First-principles data

r2SCAN+rVV10 run on fluorinated monoclinic ZrO2(001), with 7.5 bridging F per nm², after replacing 0.9 O per nm² by 2 F each, removal of one surface atom as ZrF4(g), 1.07 nm² cell (remark: not checked against measurements; a rebuilt layer, which a real surface needn't reach; an upper bound) finished: minimum removal energy over the sites sampled, any ligands coming from the surface = 5.08 eV
r2SCAN+rVV10 run on initially clean NbN(100) after adsorption of 10.3 H atoms per nm², removal of one surface atom as NH3(g), 0.78 nm² cell (remark: not checked against measurements; a rebuilt layer, which a real surface needn't reach; an upper bound) finished: minimum removal energy over the sites sampled, any ligands coming from the surface = 1.79 eV
HSE06//r2SCAN+rVV10 run on 4H-SiC(000-1), with one H on each top C atom, after adsorbing 6.1 HCl per nm², removal of one surface atom as SiCl4(g), 0.98 nm² cell (remark: not checked against measurements; a rebuilt layer, which a real surface needn't reach; an upper bound; on the hexagonally stacked one of this polytype's two terraces) finished: minimum removal energy over the sites sampled, any ligands coming from the surface = 2.19 eV
r2SCAN+rVV10 run on initially bare tetragonal SrTiO3(001), TiO2-ended, after adsorbing 5.0 HBr per nm², removal of one surface atom as H2O(g), 1.21 nm² cell (remark: not checked against measurements; a rebuilt layer, which a real surface needn't reach; an upper bound) finished: minimum removal energy over the sites sampled, any ligands coming from the surface = 1.37 eV
r2SCAN+rVV10 run on initially bare Si(111), with adatoms and rest atoms (2×2), after adsorbing 2.6 Br per nm², removal of one surface atom as SiBr4(g), 1.53 nm² cell (remark: not checked against measurements; an upper bound) finished: minimum removal energy over the sites sampled, any ligands coming from the surface = 5.18 eV
RPBE//r2SCAN+rVV10 run on W(110) with 10.6 F atoms per nm² coadsorbed with a pre-existing (2×1) half monolayer of O in three-fold hollow sites, removal of one surface atom as WOF4(g), 1.13 nm² cell (remark: not checked against measurements; a rebuilt layer, which a real surface needn't reach; an upper bound) finished: minimum removal energy over the sites sampled, any ligands coming from the surface = -0.38 eV
RPBE//r2SCAN+rVV10 run on rearranged, initially bare β-Si3N4(0001) with 2.0 N/nm² each replaced by 3 Br, removal of one surface atom as SiBr4(g), 1.50 nm² cell (remark: not checked against measurements; a rebuilt layer, which a real surface needn't reach; an upper bound) finished: minimum removal energy over the sites sampled, any ligands coming from the surface = 6.88 eV
RPBE//r2SCAN+rVV10 run on initially bare Nb(110), after adsorbing 4.3 Br per nm², removal of one surface atom as NbBr3(g), 0.92 nm² cell (remark: not checked against measurements; an upper bound) finished: minimum removal energy over the sites sampled, any ligands coming from the surface = 6.94 eV
HSE06//r2SCAN+rVV10 run on diamond(100)-(2×1), with one H on each dimer atom, after adsorbing 2.0 O per nm², removal of one surface atom as CO(g), 1.01 nm² cell (remark: not checked against measurements; a rebuilt layer, which a real surface needn't reach; an upper bound) finished: minimum removal energy over the sites sampled, any ligands coming from the surface = 3.73 eV
r2SCAN+rVV10 run on HF-loaded (6.1 per nm²) GaN(10-10) with one OH bound to each top Ga and one H bound to each top N, removal of one surface atom as NH3(g), 0.99 nm² cell (remark: not checked against measurements; a rebuilt layer, which a real surface needn't reach; an upper bound) finished: minimum removal energy over the sites sampled, any ligands coming from the surface = 1.14 eV
rev-vdW-DF2//r2SCAN+rVV10 run on I-covered Rh(111) at a coverage of 4.0 I atoms/nm², starting from the clean surface, removal of one surface atom as Rh(g), 0.75 nm² cell (remark: not checked against measurements; an upper bound; r2SCAN+rVV10's magnetism here may be an artefact) finished: minimum removal energy over the sites sampled, any ligands coming from the surface = 7.16 eV
rev-vdW-DF2//r2SCAN+rVV10 run on rearranged fluorinated h-La2O3(0001) (with F) plus 6.7 nm⁻² of adsorbed HF, removal of one surface atom as LaF3(g), 1.20 nm² cell (remark: not checked against measurements; a rebuilt layer, which a real surface needn't reach; an upper bound) finished: minimum removal energy over the sites sampled, any ligands coming from the surface = 4.80 eV
RPBE//r2SCAN+rVV10 run on initially clean RuAl(110) after adsorption of 16.0 Cl atoms per nm², removal of one surface atom as AlCl3(g), 1.00 nm² cell (remark: not checked against measurements; a rebuilt layer, which a real surface needn't reach; an upper bound; r2SCAN+rVV10's magnetism here may be an artefact) finished: minimum removal energy over the sites sampled, any ligands coming from the surface = -0.42 eV
HSE06//r2SCAN+rVV10 run on α-Al2O3(1-102) following HF adsorption on the bare surface to θ = 4.1 nm⁻², removal of one surface atom as AlF3(g), 1.22 nm² cell (remark: not checked against measurements; an upper bound) finished: minimum removal energy over the sites sampled, any ligands coming from the surface = 5.85 eV
RPBE//r2SCAN+rVV10 run on hydroxylated MgO(111), with 13.1 bridging OH per nm², after adsorbing 8.7 HCl per nm², removal of one surface atom as H2O(g), 0.92 nm² cell (remark: not checked against measurements; a rebuilt layer, which a real surface needn't reach; an upper bound) finished: minimum removal energy over the sites sampled, any ligands coming from the surface = 0.48 eV
r2SCAN+rVV10 run on CoSi2(111) with Si–Co–Si trilayer termination and 16.4 Br atoms nm⁻² adsorbed on the initially clean surface, removal of one surface atom as Co(g), 1.10 nm² cell (remark: not checked against measurements; a rebuilt layer, which a real surface needn't reach; an upper bound; r2SCAN+rVV10's magnetism here may be an artefact) finished: minimum removal energy over the sites sampled, any ligands coming from the surface = 5.59 eV